| compound | space group | theory | result |
|---|---|---|---|
| MgBeCd2Te4 | #156 | HSE06 | calculated band gap 2.07 eV |
| LiLaO2 | R-3m | PBEsol | formation energy -2.72 eV per atom |